Relaxed structures from a DFT study of B on Ga's site at the Ga core of the 90° Shockley partial in GaAs (F-43m)

They can include metastable forms and reference structures, such as a clean host or a free molecule. Learned potentials proposed many of the starting structures, and made any amorphous part.

The defect in the dipole's cell (As288BGa287, charge -2), relaxed in r2SCAN:
576
Lattice="19.6274 -19.6999 0.0151 21.968 19.6999 -0.0305 0 0 16.0337" pbc="T T T"
Ga 22.732 -15.994 0.014
As 22.626 -13.536 0.011
Ga 17.995 -12.709 0.011
Ga 24.908 -12.673 0.005
As 10.973 -10.262 0.017
As 17.964 -10.248 0.009
As 24.879 -10.232 0.005
Ga 20.285 -9.434 0.01
As 20.315 -6.978 0.013
As 27.202 -6.986 0.007
Ga 22.632 -6.154 0.011
Ga 29.507 -6.196 0.02
Ga 8.597 -6.107 0.016
Ga 15.696 -6.134 0.003
As 29.544 -3.752 0.01
As 15.823 -3.675 0.002
As 22.742 -3.702 0.017
As 8.508 -3.647 0.019
Ga 3.811 -2.865 0.013
Ga 18.186 -2.868 0.009
Ga 25.056 -2.864 0.005
As 18.519 -0.425 0.008
As 25.309 -0.422 0.031
Ga 1.118 0.416 0.022
Ga 20.841 0.415 -0.002
As 28.124 2.813 0.009
As 35.44 2.82 -0.008
As 7.696 2.888 0.019
As 21.132 2.865 0.006
Ga 23.471 3.695 0.005
Ga 37.746 3.707 -0.018
As 30.588 6.07 0.014
As 16.714 6.184 0.008
As 23.583 6.156 0.003
Ga 12.161 6.913 0.014
Ga 32.921 6.94 -0.011
Ga 19.007 6.988 0.002
Ga 25.914 6.973 0.007
As 12.148 9.358 0.009
As 19.022 9.432 -0.001
As 25.947 9.437 -0.002
Ga 14.429 10.194 0.023
Ga 21.319 10.261 -0.007
Ga 28.274 10.259 0.004
As 14.405 12.63 0.05
As 21.28 12.715 -0.017
As 28.249 12.728 -0.01
Ga 16.685 13.46 -0.017
Ga 23.582 13.542 -0.016
As 23.476 15.997 -0.027
Ga 18.85 16.793 -0.026
As 3.457 -0.414 0.082
Ga 7.914 0.405 0.071
Ga 30.538 3.561 0.053
Ga 16.572 3.758 0.054
Ga 31.847 -3.017 0.156
As 14.241 3.099 0.223
Ga 13.889 0.658 0.301
As 32.358 -0.625 0.585
Ga 11.661 0.661 1.319
As 34.67 -0.605 1.716
Ga 12.174 -6.045 1.945
As 12.239 -3.561 1.858
As 28.689 -0.459 1.945
As 11.255 3.067 1.898
As 16.985 -16.818 2.005
Ga 19.288 -15.984 2.014
As 19.17 -13.53 2.013
As 26.049 -13.503 1.992
Ga 14.46 -12.75 2.012
Ga 21.476 -12.712 2.013
As 14.459 -10.264 2.009
As 21.438 -10.257 2.012
As 28.308 -10.256 1.993
Ga 30.624 -9.517 2.002
Ga 9.812 -9.392 2.025
Ga 16.793 -9.432 2.016
Ga 23.741 -9.428 2.013
As 30.609 -7.092 2.005
As 16.831 -6.962 2.023
As 23.767 -6.978 2.013
As 9.826 -6.896 2.015
Ga 19.169 -6.154 2.02
Ga 26.075 -6.164 2.008
As 5.025 -3.67 2.024
As 19.29 -3.696 2.031
As 26.158 -3.714 2.007
Ga 35.096 -3.013 1.978
Ga 21.627 -2.863 2.022
Ga 28.467 -2.918 2.011
Ga 14.68 -2.801 1.988
As 21.886 -0.412 2.04
Ga 17.497 0.409 2.044
Ga 24.214 0.43 2.016
Ga 39.297 0.428 1.971
As 4.252 2.874 2.002
As 17.716 2.864 2.011
As 24.609 2.872 2.017
Ga 34.135 3.556 1.99
Ga 20.019 3.693 2.015
Ga 26.994 3.673 2.013
Ga 6.507 3.757 1.967
B 13.23 3.829 1.962
As 13.269 5.953 1.998
As 20.13 6.149 2.007
As 27.076 6.144 2.015
As 34.091 6.065 1.986
Ga 15.53 6.908 2.007
Ga 29.432 6.929 2.025
Ga 8.707 7.016 1.95
Ga 22.439 6.981 2.007
As 15.555 9.358 2.016
As 22.473 9.441 2
As 29.461 9.424 2.007
Ga 17.849 10.204 2.002
Ga 24.787 10.27 2.001
As 17.824 12.659 1.994
As 24.761 12.731 1.992
Ga 20.108 13.507 1.989
Ga 27.079 13.569 1.997
As 20.009 15.963 1.974
Ga 22.285 16.809 1.976
As 21.977 19.269 1.986
Ga 32.891 -6.299 2.09
Ga 7.343 -2.79 2.064
As 15.207 -0.393 2.065
Ga 4.654 0.424 2.07
As 31.685 2.746 2.101
As 32.851 -3.872 2.18
As 7.034 -0.339 2.211
Ga 30.965 0.363 2.335
As 11.729 -0.34 3.626
As 14.163 2.991 3.737
Ga 35.711 0.399 3.826
Ga 11.182 -2.736 3.911
As 38.1 -0.432 3.904
Ga 27.64 0.381 3.945
Ga 9.941 3.812 3.889
As 9.847 6.236 3.948
As 20.447 -16.823 4.017
Ga 22.739 -15.993 4.022
As 15.672 -13.544 4.011
As 22.621 -13.542 4.017
Ga 17.994 -12.717 4.015
Ga 24.912 -12.718 4.011
As 10.976 -10.264 4.023
As 17.967 -10.256 4.016
As 24.866 -10.273 4.014
Ga 27.162 -9.473 4.002
Ga 13.298 -9.388 4.005
Ga 20.288 -9.438 4.016
As 20.325 -6.981 4.018
As 27.158 -7.043 4.011
As 13.318 -6.896 3.985
Ga 29.471 -6.337 4.008
Ga 22.641 -6.151 4.017
Ga 15.673 -6.104 4.027
Ga 8.671 -6 4.026
As 29.451 -3.925 3.998
As 36.236 -3.77 3.997
As 22.755 -3.698 4.019
As 15.768 -3.637 4.039
As 8.696 -3.491 4.031
Ga 3.787 -2.878 4.017
Ga 18.152 -2.85 4.034
Ga 25.073 -2.873 4.012
As 3.45 -0.422 4.022
As 25.323 -0.42 4.012
Ga 1.134 0.42 3.998
Ga 14.013 0.482 3.993
As 28.134 2.819 4.038
As 35.414 2.847 3.975
As 21.137 2.869 4.024
As 7.641 3.002 3.964
Ga 16.516 3.691 3.959
Ga 23.474 3.705 4.02
Ga 37.747 3.694 3.969
As 16.685 6.134 4.007
As 23.59 6.167 4.014
Ga 12.161 6.94 3.963
Ga 32.932 6.936 4
Ga 18.984 6.957 4.007
Ga 25.923 6.991 4.013
As 12.147 9.382 3.984
As 19.011 9.407 4.002
As 25.966 9.462 4.005
Ga 14.439 10.179 4.02
Ga 21.308 10.246 4.002
Ga 28.3 10.299 4.003
As 14.425 12.606 4.047
As 21.273 12.701 3.993
As 28.305 12.785 3.995
Ga 16.686 13.479 3.998
Ga 23.573 13.53 3.993
As 23.461 15.984 3.982
Ga 18.852 16.814 3.964
As 18.484 -0.407 4.105
Ga 20.82 0.419 4.07
Ga 30.561 3.59 4.105
As 30.59 6.086 4.057
Ga 31.667 -3.053 4.185
Ga 8.071 0.605 4.298
As 31.142 -0.647 4.669
Ga 10.302 0.604 5.342
As 28.882 -0.62 5.796
As 34.809 -0.477 5.878
Ga 39.253 0.416 5.926
As 10.942 2.925 5.91
Ga 13.224 3.727 5.899
As 16.961 -16.825 6.009
Ga 19.272 -15.996 6.018
As 19.161 -13.538 6.022
As 26.051 -13.506 6.025
Ga 14.502 -12.705 6.016
Ga 21.469 -12.72 6.023
As 21.432 -10.263 6.024
As 28.313 -10.258 6.004
As 14.482 -10.233 6.006
Ga 30.627 -9.514 6.01
Ga 9.815 -9.393 6.026
Ga 16.812 -9.418 6.019
Ga 23.736 -9.437 6.017
As 30.612 -7.079 6.027
As 16.851 -6.956 6.016
As 23.759 -6.988 6.023
As 9.825 -6.898 6.027
Ga 26.068 -6.193 6.02
Ga 19.188 -6.148 6.023
Ga 12.17 -6.042 6.007
As 5.001 -3.7 6.013
As 19.315 -3.694 6.024
As 26.134 -3.748 6.025
As 12.219 -3.551 6.004
Ga 28.442 -3.024 5.994
Ga 21.656 -2.863 6.03
Ga 35.079 -2.942 5.982
Ga 7.305 -2.809 6.015
Ga 14.621 -2.739 6.044
As 21.975 -0.416 6.045
Ga 24.302 0.43 6.04
As 4.264 2.882 6.005
As 17.634 2.873 5.989
As 24.612 2.879 6.029
Ga 19.971 3.686 6.005
Ga 26.978 3.686 6.02
Ga 34.227 3.674 6.019
Ga 6.541 3.754 6
As 20.115 6.144 6.016
As 34.151 6.145 6.002
As 13.256 6.167 5.995
As 27.075 6.154 6.02
Ga 15.559 6.948 6.011
Ga 8.711 7.008 5.968
Ga 22.43 6.972 6.015
Ga 29.419 6.969 6.035
As 15.581 9.384 6.02
As 22.466 9.432 6.008
As 29.454 9.449 6.015
Ga 17.869 10.219 6.005
Ga 24.781 10.256 6.008
As 17.841 12.664 5.992
As 24.75 12.716 5.998
Ga 20.117 13.527 5.993
Ga 27.066 13.545 5.994
As 20.013 15.984 5.973
Ga 22.291 16.826 5.983
As 21.983 19.286 5.967
Ga 32.905 -6.303 6.058
As 32.872 -3.873 6.109
As 6.749 -0.399 6.103
Ga 4.473 0.417 6.058
Ga 17.287 0.43 6.085
As 31.903 2.807 6.11
As 14.883 -0.272 6.164
Ga 32.552 0.406 6.339
As 10.197 -0.384 7.647
Ga 10.809 -2.771 7.917
Ga 35.915 0.366 7.883
Ga 9.879 3.778 7.931
As 20.444 -16.821 8.023
Ga 22.739 -15.993 8.021
As 15.678 -13.532 8.025
As 22.628 -13.536 8.026
Ga 17.998 -12.707 8.03
Ga 24.911 -12.678 8.018
As 10.98 -10.249 8.034
As 17.969 -10.243 8.03
As 24.884 -10.234 8.02
Ga 13.311 -9.408 8.014
Ga 20.291 -9.428 8.03
Ga 27.189 -9.428 8.01
As 20.328 -6.969 8.033
As 27.207 -6.985 8.025
As 13.351 -6.932 7.991
Ga 29.519 -6.21 8.033
Ga 8.592 -6.114 8.033
Ga 15.696 -6.114 8.016
Ga 22.649 -6.145 8.033
As 29.565 -3.756 8.035
As 36.24 -3.795 7.969
As 8.5 -3.657 8.035
As 15.817 -3.651 8.006
As 22.775 -3.687 8.038
Ga 3.811 -2.863 8.029
Ga 18.185 -2.856 8.027
Ga 25.105 -2.861 8.04
As 18.519 -0.412 8.025
As 25.511 -0.42 7.977
As 38.227 -0.437 7.961
Ga 1.113 0.418 8.039
Ga 20.851 0.42 8.029
Ga 27.919 0.396 7.986
As 28.184 2.848 8
As 35.443 2.816 8.005
As 7.638 2.882 8.003
As 21.115 2.872 8.017
As 14.34 3.014 7.975
Ga 23.46 3.697 8.028
Ga 37.75 3.704 7.999
Ga 16.624 3.75 8.018
As 30.6 6.106 8.029
As 9.841 6.21 7.968
As 16.708 6.184 8.024
As 23.579 6.156 8.024
Ga 12.138 6.985 7.999
Ga 19 6.992 8.019
Ga 25.914 6.966 8.028
Ga 32.938 6.956 8.009
As 12.134 9.413 8.009
As 19.022 9.438 8.016
As 25.945 9.432 8.017
Ga 14.44 10.184 8.022
Ga 21.319 10.265 8.011
Ga 28.271 10.257 8.023
As 14.418 12.611 8.04
As 21.281 12.719 8.001
As 28.245 12.724 8.008
Ga 16.69 13.464 7.989
Ga 23.582 13.545 8.002
As 23.476 16.001 7.991
Ga 18.856 16.799 7.978
As 3.454 -0.411 8.098
Ga 7.909 0.401 8.082
Ga 30.591 3.617 8.071
Ga 31.88 -3.033 8.164
Ga 13.871 0.637 8.282
As 32.441 -0.641 8.568
Ga 11.638 0.616 9.33
As 34.704 -0.624 9.755
As 12.235 -3.56 9.874
As 10.969 2.936 9.92
As 16.988 -16.817 10.024
Ga 19.294 -15.984 10.032
As 19.173 -13.529 10.03
As 26.049 -13.501 10.01
Ga 14.469 -12.739 10.03
Ga 21.48 -12.71 10.03
As 14.466 -10.252 10.026
As 21.447 -10.254 10.03
As 28.307 -10.251 10.013
Ga 30.614 -9.492 10.027
Ga 9.814 -9.39 10.044
Ga 16.798 -9.415 10.033
Ga 23.752 -9.423 10.031
As 30.603 -7.069 10.041
As 23.785 -6.971 10.033
As 9.826 -6.895 10.033
As 16.835 -6.942 10.038
Ga 19.178 -6.139 10.037
Ga 26.093 -6.149 10.033
Ga 12.174 -6.043 9.962
As 5.025 -3.668 10.042
As 19.305 -3.679 10.044
As 26.205 -3.697 10.042
Ga 35.123 -3.034 9.988
Ga 21.652 -2.85 10.039
Ga 14.675 -2.792 10.001
As 28.855 -0.452 10.048
As 21.983 -0.404 10.03
Ga 24.364 0.414 10.014
Ga 39.277 0.426 9.985
As 4.245 2.875 10.019
As 17.699 2.87 10.027
As 24.627 2.868 10.025
Ga 27.017 3.648 10.046
Ga 34.151 3.574 10.008
Ga 20.006 3.697 10.032
Ga 6.498 3.759 9.982
Ga 13.21 3.824 9.991
As 27.089 6.127 10.025
As 34.106 6.079 10.004
As 13.272 6.24 10.021
As 20.124 6.153 10.024
Ga 8.705 7.02 9.968
Ga 15.577 6.986 10.029
Ga 22.435 6.983 10.027
As 15.583 9.417 10.036
As 22.471 9.443 10.018
As 29.461 9.427 10.025
Ga 17.87 10.242 10.02
Ga 24.787 10.269 10.019
As 17.831 12.688 10.01
As 24.76 12.732 10.01
Ga 20.115 13.525 10.005
Ga 27.078 13.57 10.016
As 20.007 15.977 9.989
Ga 22.284 16.818 9.992
As 21.967 19.276 10.001
Ga 32.909 -6.344 10.079
As 32.904 -3.942 10.146
Ga 28.53 -2.907 10.067
Ga 7.344 -2.788 10.083
As 15.193 -0.38 10.075
Ga 4.653 0.426 10.087
Ga 17.486 0.414 10.056
As 31.721 2.793 10.104
Ga 29.438 6.934 10.05
As 7.036 -0.334 10.229
Ga 31.184 0.389 10.343
As 11.75 -0.354 11.66
Ga 11.187 -2.742 11.935
As 38.097 -0.43 11.932
Ga 35.703 0.393 11.875
Ga 9.864 3.811 11.948
As 20.454 -16.819 12.039
Ga 22.75 -15.99 12.05
As 15.674 -13.545 12.029
As 22.626 -13.539 12.037
Ga 17.995 -12.714 12.031
Ga 24.917 -12.712 12.032
As 10.98 -10.262 12.041
As 17.97 -10.251 12.03
As 24.878 -10.264 12.034
Ga 13.3 -9.382 12.023
Ga 20.292 -9.433 12.032
Ga 27.173 -9.45 12.024
As 20.333 -6.976 12.033
As 27.176 -7.017 12.038
As 13.319 -6.889 12.004
Ga 15.673 -6.09 12.045
Ga 22.651 -6.143 12.034
Ga 8.671 -6 12.044
As 36.237 -3.769 12.027
As 22.779 -3.69 12.035
Ga 3.785 -2.874 12.035
Ga 25.104 -2.859 12.049
Ga 18.153 -2.841 12.045
As 3.449 -0.418 12.04
As 25.426 -0.417 12.043
Ga 1.13 0.423 12.015
As 35.409 2.844 11.999
As 14.269 2.885 12.019
As 21.124 2.872 12.042
As 7.583 3.003 12.014
Ga 16.567 3.682 12.029
Ga 23.473 3.692 12.037
Ga 37.742 3.69 11.99
As 16.68 6.136 12.031
As 9.848 6.24 11.963
As 23.593 6.158 12.024
Ga 32.936 6.939 12.018
Ga 12.139 7.02 12.023
Ga 18.98 6.961 12.027
Ga 25.928 6.979 12.025
As 12.133 9.443 12.03
As 19.011 9.413 12.02
As 25.968 9.453 12.018
Ga 21.308 10.249 12.021
Ga 28.3 10.296 12.023
As 21.271 12.706 12.011
As 28.305 12.784 12.013
Ga 16.684 13.485 12.021
Ga 23.571 13.533 12.01
As 23.457 15.988 11.999
Ga 18.85 16.818 11.986
Ga 29.479 -6.257 12.05
As 29.524 -3.841 12.072
As 15.764 -3.618 12.06
As 8.697 -3.49 12.05
Ga 31.804 -3.03 12.124
As 18.501 -0.398 12.102
Ga 27.799 0.337 12.137
Ga 14.046 0.414 12.07
Ga 20.851 0.419 12.051
As 28.157 2.809 12.067
Ga 30.568 3.585 12.126
As 30.598 6.084 12.075
Ga 14.443 10.197 12.05
As 14.421 12.619 12.075
Ga 8.076 0.614 12.316
As 31.459 -0.691 12.437
Ga 10.311 0.609 13.36
As 10.946 2.932 13.929
As 16.959 -16.826 14.03
Ga 19.27 -15.996 14.037
As 19.162 -13.537 14.039
Ga 14.496 -12.71 14.032
Ga 21.471 -12.716 14.041
As 21.436 -10.259 14.039
As 28.314 -10.252 14.026
As 14.479 -10.237 14.022
Ga 9.814 -9.394 14.044
Ga 16.809 -9.421 14.033
Ga 23.74 -9.426 14.033
As 16.848 -6.959 14.029
As 23.769 -6.977 14.041
As 9.826 -6.899 14.045
Ga 26.076 -6.155 14.041
Ga 19.184 -6.15 14.035
Ga 12.17 -6.042 14.029
As 5.002 -3.698 14.03
As 19.31 -3.696 14.032
As 12.22 -3.55 14.032
Ga 21.649 -2.866 14.035
Ga 35.085 -2.94 14.021
Ga 7.306 -2.806 14.034
Ga 28.467 -2.828 14.037
As 34.852 -0.478 13.954
As 21.962 -0.419 14.039
Ga 24.286 0.419 14.03
Ga 39.255 0.414 13.95
As 4.267 2.884 14.044
As 24.618 2.87 14.039
Ga 19.973 3.682 14.049
Ga 26.989 3.686 14.045
Ga 34.205 3.662 14.04
As 20.118 6.142 14.031
As 34.145 6.135 14.021
As 13.259 6.164 14.011
As 27.074 6.154 14.036
Ga 8.712 7.014 13.983
Ga 15.558 6.957 14.037
Ga 22.434 6.968 14.028
As 22.467 9.429 14.023
As 29.456 9.444 14.033
Ga 17.868 10.221 14.024
Ga 24.783 10.254 14.021
As 17.837 12.666 14.015
As 24.751 12.715 14.012
Ga 20.113 13.528 14.012
Ga 27.067 13.547 14.011
As 20.008 15.986 13.997
Ga 22.288 16.826 14.003
As 21.985 19.287 13.988
As 26.051 -13.501 14.051
Ga 30.625 -9.498 14.065
As 30.611 -7.065 14.062
Ga 32.902 -6.28 14.094
As 32.874 -3.857 14.138
As 26.181 -3.714 14.056
Ga 14.626 -2.75 14.094
As 28.99 -0.465 14.094
As 6.757 -0.394 14.122
Ga 4.478 0.418 14.077
Ga 17.31 0.427 14.102
As 31.887 2.775 14.13
As 17.634 2.873 14.069
Ga 13.232 3.721 14.074
Ga 6.542 3.76 14.063
Ga 29.421 6.959 14.054
As 15.576 9.396 14.05
As 14.914 -0.288 14.234
Ga 32.556 0.369 14.282
As 10.21 -0.351 15.683
Ga 10.817 -2.748 15.945
Ga 27.653 0.354 15.917
Ga 35.948 0.384 15.918
As 20.439 -16.824 16.043
As 15.675 -13.533 16.041
Ga 13.305 -9.419 16.03
Ga 27.183 -9.428 16.028
As 13.348 -6.941 16.009
As 36.233 -3.8 16.008
As 38.244 -0.441 15.995
Ga 9.951 3.786 15.983
As 9.842 6.213 15.981
